Calculated properties

| crystal | space group | system | method | remark | result |
|---|---|---|---|---|---|
| Be2MgTe3 | Cc | - | an optimally tuned hybrid (PBE-based, with a spin-orbit correction) | - | calculated excess of the least direct gap over the band gap, by the optimally tuned hybrid 0.61 eV |
| (130) Cu3Ni4Hf2 surface | C2/m | treated as non-magnetic | DFT-r2SCAN | - | work function 4.3 eV |
| Cu2MgSiSe3S | Cm | - | DFT-HSE06 | - | net moment 0.0 μB/atom |
| ZrFe2Si2 | I4/mmm | element: Fe | r2SCAN, calibrated | - | isomer shift of ⁵⁷Fe 0.21 mm/s |
| W12Al7NiO48 | P1 | - | PBE0 | - | calculated band gap 2.9 eV |
| CrAcSrO4 | I4mm | - | DFT-HSE06 | - | calculated band gap 3.9 eV |
| (201) Ta3Ge2 surface | P4/mbm | - | DFT-PBEsol | - | work function 4.5 eV |
| RuO2 | Pa-3 | (100) surface | DFT-r2SCAN | - | surface energy 1.8 J/m2 |
| (111) PbSr6O8 surface | Fm-3m | - | DFT-r2SCAN | - | surface energy 1.2 J/m2 |
| Cu3AsSe3S | Cm | - | DFT-HSE06 | - | volume 21 Å³/atom |
| BiAcLi | P-6m2 | - | r2SCAN+rVV10 | - | largest atomic moment 0.25 μB; magnetisation 0.12 T; size of the spin polarisation at Fermi level 43 % |
| defect chalcopyrite zinc gallium selenide | I-4 | Mg_{Ga} | the study of a defect (r2SCAN+rVV10, against HSE06's band edges, with one trapped carrier's self-interaction removed) | - | defect's formation energy in mid-gap, under the growth that favours it 0.36 eV |
| (01-11) Pt2YLi3 surface | P-3m1 | - | DFT-r2SCAN | - | surface energy 0.9 J/m2 |
| Sr4NiZn3 | Pmm2 | - | DFT-PBEsol | - | bulk modulus 28 GPa |
| (011) TaCuNa2Se4 surface | Fddd | - | DFT-r2SCAN | perhaps lowered by a distortion | surface energy 0.1 J/m2 |
| (01-12) AlFe4Si3 surface | R3 | - | DFT-r2SCAN | - | surface energy 2.1 J/m2 |
| IrBi5Ag18Se18 | P1 | - | DFT-HSE06 | - | calculated band gap 0.8 eV |
| PdSr | Cmcm | - | DFT-PBEsol | - | volume 26 Å³/atom |
| Zn16Ag8B8O31Se | Cm | - | r2SCANh | - | calculated band gap 1.5 eV |
| (010) Al2InNi5 surface | Cmmm | treated as non-magnetic | DFT-r2SCAN | - | work function 4.2 eV |
| Ir4SrGe6 | I-42m | - | DFT-r2SCAN | - | density 10.77 g/cm³; energy above competing phases 10 meV/atom; cohesive energy 5.34 eV/atom; states at Fermi level 0.16 per eV per atom |
| MoCeO4 | C2/c | - | DFT-r2SCAN | - | largest atomic moment 0.78 μB; magnetisation 0.30 T; size of the spin polarisation at Fermi level 100 %; lead of parallel spins over the best other order 6 meV per magnetic atom |
| SrCuF4 | I4/mcm | - | r2SCAN+U, under hydrostatic pressure | - | bulk modulus under hydrostatic pressure 74 GPa |
| Sr3AuZr4As8O32 | P1 | - | DFT-PBEsol | - | bulk modulus 51 GPa |